Simulation summary

formula & space group & system & measured & theory & remark & result \\
\hline
diamond cubic elemental silicon & No. 227 & divacancy (V2), charge-state-specific ground-state geometry & - & HSE06 & the spin is unsure & (-1/0) defect level above the top of the valence band 0.81 eV; ∂(ε(0/-1) − E_VBM)/∂P 8 meV/GPa; rate of change with pressure of EC − ET for the (0/-1) level -26 meV/GPa \\
monoclinic zirconium oxide & No. 14 & Zr-site Rh & - & r²SCAN with HSE06 band edges & less sure for a partly filled d or f shell; the host's gap may be too narrow & (+1/+2) defect level above the top of the valence band 0.72 eV; (+1/+2) defect level below the bottom of the conduction band 4.49 eV; (0/+1) defect level above the top of the valence band 1.29 eV; (0/+1) defect level below the bottom of the conduction band 3.91 eV; (-1/0) defect level above the top of the valence band 2.01 eV; (-1/0) defect level below the bottom of the conduction band 3.20 eV \\
InGaZnO4 (indium gallium zinc oxide) & No. 10 & O vacancy adjacent to O-site N, ordered-cation model, O site with local environment Ga×2, Zn×2, mean 1.99 Å, and O site with local environment Ga×2, Zn×2, mean 2.03 Å, N↑ − N↓ equivalent to 1 μB at q = 0 and 0 μB at q = -1 & - & HSE06 & one charge is never the lowest (negative U) & (-1/0) defect level above the top of the valence band 2.79 eV; (-1/0) defect level below the bottom of the conduction band 0.23 eV \\
4H-SiC & P63mc & Zn on C's site, on the 2b site with 4 Si neighbours at a mean 1.88 Å & - & r²SCAN with HSE06 band edges & a charge may not be stable; the host's gap may be too narrow & (-2/-1) defect level above the top of the valence band 2.88 eV; (-2/-1) defect level below the bottom of the conduction band 0.26 eV \\
added Ge atom in a-SiN:H (H content 20 at.%) & - & averaged over the lowest-energy site in each cell & - & HSE06 on r²SCAN geometries & not checked against measurements; the glass is a bond-switching model; the guest binds to a flaw of the glass in some cells & (0/+2) defect level above the top of the valence band 1.92 eV \\
cubic zinc telluride & - & Te-site H & - & G0W0@r²SCAN + r²SCAN+rVV10 relaxation energies & spin-orbit coupling matters here, and is left out; not converged with the cell's size; not checked against measurements & (-1/+1) defect level above the top of the valence band 1.51 eV; (-2/-1) defect level above the top of the valence band 2.10 eV \\
diamond-cubic germanium & - & substitutional Co impurity, μ_tot(q = -1) = 2 μB, μ_tot(q = -2) = 3 μB & Ge (Fd-3m): defect level above the valence band = 0.25 eV (for Co, double acceptor, first ionization level), defect level below the conduction band = 0.3 eV (for Co, double acceptor, A2- state) & HISS & this level is far from its measurements; this method missed its lab check & (-2/-1) defect level above the top of the valence band 0.35 eV; (-2/-1) defect level below the bottom of the conduction band 0.71 eV \\
B substituting for Sn in free-standing monolayer 1T-SnS2 & - & - & - & r²SCAN+rVV10 & such values missed their lab check & (-1/+1) defect level above the top of the valence band 1.27 eV; (-1/+1) defect level below the bottom of the conduction band 0.68 eV; vacuum-aligned ε(+1/-1) -5.84 eV \\
cubic gallium monoarsenide & - & As vacancy adjacent to Ga-site Si, μ_tot(q = 0) = 0 μB, μ_tot(q = -1) = 1 μB & - & HISS & the same atoms are lower as another defect; this method missed its lab check & (-1/0) defect level above the top of the valence band 1.38 eV; (-1/0) defect level below the bottom of the conduction band 0.34 eV \\
rhombohedral yttrium oxide fluoride & - & O-site B & - & G0W0@r²SCAN + r²SCAN relaxation energies & an unsure finite-size correction; the host's gap may be too narrow; not converged with the cell's size; not checked against measurements & (-3/-2) defect level above the top of the valence band 6.30 eV \\
P on Se's site in free-standing monolayer InSe & - & - & - & HSE06 & such values missed their lab check & (0/+1) defect level above the top of the valence band 0.63 eV; (0/+1) defect level below the bottom of the conduction band 1.63 eV; vacuum-aligned ε(+1/0) -5.80 eV; (-1/0) defect level above the top of the valence band 1.14 eV; (-1/0) defect level below the bottom of the conduction band 1.13 eV; vacuum-aligned ε(0/-1) -5.30 eV \\
3R-molybdenum(IV) sulfide & No. 160 & Mo-site Al & - & DD-RSH-CAM & a charge may not be stable; this method missed its lab check & (-3/-2) defect level above the top of the valence band 1.20 eV; (-3/-2) defect level below the bottom of the conduction band 0.19 eV \\
wurtzite gallium mononitride & No. 186 & Na at an interstitial site & - & DD-RSH-CAM + a hydrogenic model with r²SCAN's band mass & a lower state may be missing; this method missed its lab check & (0/+1) defect level above the top of the valence band 3.61 eV; (0/+1) defect level below the bottom of the conduction band 0.03 eV \\
monoclinic hafnium dioxide & - & Hf-site vanadium, μ_tot(q = +2) = 1 μB, μ_tot(q = +1) = 0 μB & - & DD-r²SCAN & the same atoms are lower as another defect; the host itself traps this carrier about as well & (+1/+2) defect level above the top of the valence band 0.79 eV; (+1/+2) defect level below the bottom of the conduction band 5.79 eV \\
MgAl2O4 spinel & Fd-3m & Be on Al's site & - & DD-RSH-CAM & a lower state may be missing; the host's gap may be too wide; this method missed its lab check & (0/+1) defect level above the top of the valence band 2.65 eV; (0/+1) defect level below the bottom of the conduction band 6.59 eV; (-1/0) defect level above the top of the valence band 3.12 eV; (-1/0) defect level below the bottom of the conduction band 6.12 eV \\
c-indium sesquioxide & - & In-site B, Wyckoff 24d, CN = 6 (O), d_avg = 2.19 Å & - & r²SCAN with HSE06 band edges + a polaron self-interaction correction & a charge may not be stable; the host's gap may be too narrow; the carriers probably lie mostly on the host's atoms & (0/+1) defect level above the top of the valence band 1.08 eV; (0/+1) defect level below the bottom of the conduction band 1.52 eV \\
single Sn atom adsorbed on a suspended 2H-MoSe2 monolayer & - & - & - & r²SCAN+rVV10 with spin–orbit coupling & such values missed their lab check & (+1/+2) defect level above the top of the valence band -0.27 eV; (+1/+2) defect level below the bottom of the conduction band 1.74 eV; vacuum-aligned ε(+2/+1) -5.75 eV; (0/+1) defect level above the top of the valence band 0.61 eV; (0/+1) defect level below the bottom of the conduction band 0.85 eV; vacuum-aligned ε(+1/0) -4.87 eV \\
anatase TiO2 & I41/amd & Si on O's site & - & r²SCAN with HSE06 band edges & a charge may not be stable; an unsure finite-size correction; the host's gap is unsure & (+4/+6) defect level above the top of the valence band 3.46 eV; (+4/+6) defect level below the bottom of the conduction band 0.17 eV \\
hexagonal La2O3 & P-3m1 & Mn on La's site, net spin 3 μB at charge +1 and 4 μB at charge 0, in a metastable form at charge +1 & - & HISS & one charge is never the lowest (negative U); may be a broken-symmetry spin state; the host itself traps this carrier about as well; this method missed its lab check & (0/+1) defect level above the top of the valence band 1.20 eV; (0/+1) defect level below the bottom of the conduction band 4.69 eV \\
Hf substituting for W in free-standing monolayer 2H-WS2 & - & - & - & r²SCAN+rVV10 & depends on the cell's size; such values missed their lab check & (0/+1) defect level above the top of the valence band -0.19 eV; (0/+1) defect level below the bottom of the conduction band 2.17 eV; vacuum-aligned ε(+1/0) -6.14 eV \\
substitutional Ta–Te vacancy complex, with Ta at the Mo site, in freestanding monolayer 2H-MoTe2 & - & - & - & rev-vdW-DF2 & such values missed their lab check & (-2/-1) defect level above the top of the valence band 1.76 eV; (-2/-1) defect level below the bottom of the conduction band -0.65 eV; vacuum-aligned ε(-1/-2) -3.32 eV \\
extra Tl atom in organosilicate glass (SiCOH) with CH2 as a quarter of its bridges & - & averaged over the lowest-energy site in each cell & - & DD-PBE0 on r²SCAN geometries & not checked against measurements; the glass is a bond-switching model & (0/+1) defect level above the top of the valence band 5.77 eV \\
wurtzite indium mononitride & - & Cr at an interstitial site & - & DD-RSH-CAM & an unsure finite-size correction; a lower state may be missing; less sure for a partly filled d or f shell; this method missed its lab check & (+2/+3) defect level above the top of the valence band 0.66 eV; (+2/+3) defect level below the bottom of the conduction band 0.02 eV \\
S substituting for Zr in free-standing monolayer 1T-ZrS2 & - & - & - & dielectric-dependent range-separated hybrid r²SCAN & the defect holds the carrier little better than the perfect sheet does; one charge is never the lowest in HSE06 (negative U); such values missed their lab check & (0/+1) defect level above the top of the valence band 0.15 eV; (0/+1) defect level below the bottom of the conduction band 2.71 eV; vacuum-aligned ε(+1/0) -7.36 eV \\
ferroelectric lithium metatantalate & No. 161 & C at an interstitial site & - & DD-RSH-CAM & a lower state may be missing; a charge may not be stable; this method missed its lab check & (-1/0) defect level above the top of the valence band 5.13 eV; (-1/0) defect level below the bottom of the conduction band 1.49 eV; (-2/-1) defect level above the top of the valence band 5.22 eV; (-2/-1) defect level below the bottom of the conduction band 1.41 eV \\
ordered Hf0.5Zr0.5O2 & No. 2 & Zr-site Pb, ordered alloy & - & G0W0@r²SCAN + r²SCAN relaxation energies & spin-orbit coupling matters here, and is left out; the host's gap may be too narrow; the carriers probably lie mostly on the host's atoms; not converged with the cell's size; not checked against measurements & (-2/0) defect level above the top of the valence band 3.04 eV \\
hexagonal boron nitride & - & N-site Se & - & DD-RSH-CAM & this method missed its lab check & (0/+1) defect level above the top of the valence band 4.73 eV; (0/+1) defect level below the bottom of the conduction band 2.00 eV; (-1/0) defect level above the top of the valence band 5.20 eV; (-1/0) defect level below the bottom of the conduction band 1.53 eV \\
rhombohedral LaAlO3 & R-3c & vacancy of O next to a vacancy of O, in its lowest form at each charge & - & HSE06 & a doubtful electronic state; its two charges lie on unlike sites or axes; not checked against measurements & (+1/+2) defect level above the top of the valence band 3.70 eV \\
2H-tungsten(IV) selenide & - & W-site Re & - & DD-RSH-CAM & spin-orbit coupling matters here, and is left out; less sure for a partly filled d or f shell; a charge may not be stable & (-1/0) defect level above the top of the valence band 1.44 eV; (-1/0) defect level below the bottom of the conduction band 0.07 eV \\
wurtzite aluminium nitride & No. 186 & Al-site Pt & - & DD-RSH-CAM & spin-orbit coupling matters here, and is left out; less sure for a partly filled d or f shell & (-1/0) defect level above the top of the valence band 3.39 eV; (-1/0) defect level below the bottom of the conduction band 3.01 eV; (-2/-1) defect level above the top of the valence band 4.25 eV; (-2/-1) defect level below the bottom of the conduction band 2.14 eV; (-3/-2) defect level above the top of the valence band 5.02 eV; (-3/-2) defect level below the bottom of the conduction band 1.38 eV \\
Mg-for-Ga substitution in a freestanding monolayer of GaSe & - & - & - & r²SCAN+rVV10 & such values missed their lab check & (0/+1) defect level above the top of the valence band 0.10 eV; (0/+1) defect level below the bottom of the conduction band 2.49 eV; vacuum-aligned ε(+1/0) -5.98 eV; (-1/0) defect level above the top of the valence band 0.92 eV; (-1/0) defect level below the bottom of the conduction band 1.67 eV; vacuum-aligned ε(0/-1) -5.16 eV \\
zinc-blende Si0.5Ge0.5 & - & silicon divacancy, chemically ordered alloy, total spin moment of 1 μ_B in the +1 charge state and 0 μ_B in the 0 charge state & - & r2SCAN & the same atoms are lower as another defect; it has rearranged away from the named sites; the spin is unsure; may be a broken-symmetry spin state; one charge would lose its carrier to a band; this method missed its lab check & (0/+1) defect level above the top of the valence band -0.05 eV; (0/+1) defect level below the bottom of the conduction band 0.83 eV \\